First-principles data

According to PBE, YAl3O6 (space group R3, No. 146) (remark: doubtful) has a hole mass (harmonic mean over directions) of 1.060 m_e.
At the r2SCAN level, Ge3N4 (space group P31c) (-1% biaxial strain in the (10-10) plane) (remark: doubtful) shows a hole mass (harmonic mean over directions) of 1.341 m_e.
At the r2SCAN+rVV10 level, ordered Sn0.3Ge0.4Si0.3 (space group Cm, No. 8) shows a hole mass (harmonic mean over directions) of 0.078 m_e.
At the revPBE level, MoSeTe (space group P-6m2) (remark: doubtful) shows a hole mass (harmonic mean over directions) of 1.021 m_e.
According to PBEsol, 33R-SiC (space group R3m, No. 160) (+1.6% strain along [0001], no Poisson relaxation) has a hole mass (harmonic mean over directions) of 0.700 m_e, an energy relative to the unstrained cell of 4.392 meV/atom and a uniaxial stress, positive in tension of 8.415 GPa. In experiments on unstrained SiC (6H, P63mc), the hole mass is 1 m_e (single overall value).
According to r2SCAN, monoclinic SrBiO3 (biaxial ε_∥ = +1.5%, (001) plane) (remark: doubtful) has a hole mass (harmonic mean over directions) of 0.911 m_e.
According to revPBE+D3(BJ), In2GaAlS6 (space group P-6m2, No. 187) (under 1 GPa) has a hole mass (harmonic mean over directions) of 0.830 m_e.
According to LAK, BaSnO2 (space group Cmc21, No. 36) has a hole mass (harmonic mean over directions) of 0.590 m_e.
At the PBE level, CdSc2Si2O8 (space group P-3c1, No. 165) (remark: doubtful) shows a hole mass (harmonic mean over directions) of 3.140 m_e.
At the PBEsol level, Al3Ta3N8 (space group Pm, No. 6) (biaxial ε_∥ = +0.75%, (001) plane) shows a hole mass (harmonic mean over directions) of 1.284 m_e, an energy relative to the unstrained cell of 0.924 meV/atom and a mean in-plane stress, positive in tension of 1.550 GPa.
According to PBEsol, Al2BiSe4 (space group P4/nnc) (remark: doubtful) has a hole mass (harmonic mean over directions) of 0.748 m_e.
According to PBE, Li2TaNbO6 (space group R-3, No. 148) has a hole mass (harmonic mean over directions) of 1.852 m_e.
According to r2SCAN+D3(BJ), LiCuCl2 (space group R-3m, No. 166) (under 3 GPa) has a hole mass (harmonic mean over directions) of 1.687 m_e.
At the PBEsol level, Cd4ZnS3Se2 (space group R3m, No. 160) (biaxial ε_∥ = +2.4%, (0001) plane) shows a hole mass (harmonic mean over directions) of 0.238 m_e, an energy relative to the unstrained cell of 7.632 meV/atom and a mean in-plane stress, positive in tension of 2.175 GPa.
According to PBE, Hf3ZrO8 (space group P1) has a hole mass (harmonic mean over directions) of 2.286 m_e.
According to PBE, galena (PbS) (space group Fm-3m) (+0.8% uniaxial strain along [001]) has a hole mass (harmonic mean over directions) of 0.112 m_e. As measured, unstrained PbS (Fm-3m) has a hole mass of 0.1 m_e.
According to vdW-DF-cx, GeSi2 (space group Cm, No. 8) (under 6 GPa) (remark: doubtful: the gap is so narrow that the bands may be inverted) has a hole mass (harmonic mean over directions) of 0.216 m_e.
According to PBE, Ta3N5 (space group Cmcm) has a hole mass (harmonic mean over directions) of 0.553 m_e.
According to PBE+D3(BJ), HfZrS2Se2 (space group P3m1, No. 156) (biaxial ε_∥ = +1.2%, (0001) plane) has a hole mass (harmonic mean over directions) of 0.555 m_e, an energy relative to the unstrained cell of 2.683 meV/atom and a mean in-plane stress, positive in tension of 1.667 GPa.
At the PBE level, ordered Si0.5Sn0.5 (space group F-43m, No. 216) shows a hole mass (harmonic mean over directions) of 0.061 m_e.
According to LDA, MgScGaO4 (space group R3m, No. 160) (+3% [0001] uniaxial strain) (remark: doubtful) has a hole mass (harmonic mean over directions) of 2.374 m_e.
According to LDA, BaSrZr2O6 (space group Pmm2, No. 25) (+3% [001] uniaxial strain) (remark: doubtful) has a hole mass (harmonic mean over directions) of 2.232 m_e.
According to PBE, SrCO3 (space group Pnma, No. 62) has a hole mass (harmonic mean over directions) of 2.578 m_e.
According to LDA, hexagonal MoTe2 (+3.6% [1-100] uniaxial strain) has a hole mass (harmonic mean over directions) of 1.275 m_e, an energy relative to the unstrained cell of 11.41 meV/atom and a uniaxial stress, positive in tension of 4.173 GPa.